Formula; Space group; System; Functional; Remark; Result
trimolybdenum silicide (Mo3Si); Pm-3n; atomic site-swapping disorder, LRO parameter 0.75, ordered = 1, random = 0, no phonons, orientation-averaged; LDA + Kubo-Greenwood on PBEsol geometries; not checked against measurements; ρ_res 97.2 μΩ cm
nickel monosilicide (NiSi); Pnma; C atoms randomly occupying interstitial sites, 6.2 defects per 100 lattice sites, starting position selected by DFT screening, no phonons, orientationally averaged; PBEsol + Kubo-Greenwood; "not checked against measurements; the interstitials may not be on their most stable site; another site could change it twofold or more; a cell changed shape, which a film might not allow; not fully relaxed"; "ρ_res 142 μΩ cm; ρ_res/c (c = defect concentration) 23 μΩ cm per % of sites"